First-principles data

Crystal	System	Method	Remark	Decadic logarithm of the uptake rate ratio r(Mo(110))/r(Al2O3) at 150 °C	Decadic logarithm of the uptake rate ratio r(Mo(110))/r(Al2O3) at 250 °C	Decadic logarithm of the uptake rate ratio r(Mo(110))/r(Al2O3) at 350 °C
clean Mo(110) vs. amorphous Al2O3 with 7.2 OH/nm²	initial uptake of (cyclopentadienyl)indium with no inhibitor, at 10 Pa precursor	transition-state theory on optB88-vdW//r2SCAN+rVV10 (no better than guessing on published processes)	r2SCAN+rVV10 missed its lab check on sticking probabilities; first steps on ideal surfaces, not a film's selectivity; one patch of a glass that a learned potential made; the slab has a lower form; this approach missed its lab check on selectivity; uptake on Mo(110) may be too high	0.3	0.8	1.2